Computed values

At the Meep, on r²SCAN level, monoclinic NaCr$_{2}$Te$_{4}$ (space group P2/m) shows a wire-grid polarisation extinction ratio for 248 nm light of 24.7 dB and a transmittance of the wire-grid polariser at a wavelength of 248 nm of 44 %.

At the Meep, on r²SCAN level, Sr2Pd5Sb3 (space group Ibam) shows a wire-grid polarisation extinction ratio for 248 nm light of 22.4 dB and a transmittance of the wire-grid polariser at a wavelength of 248 nm of 44 %.